First-principles data

We ran r2SCAN meta-GGA on Ba6Au5Sn (Immm) and found that its plasma frequency is 2.95 eV, its rms Fermi velocity is 3.95 ×10⁵ m/s, its resistivity times mean free path is 24.3 ×10⁻¹⁶ Ω m², its lowest plasma frequency is 2.62 eV, its highest plasma frequency is 3.28 eV and its resistivity times mean free path along best axis is 20.4 ×10⁻¹⁶ Ω m².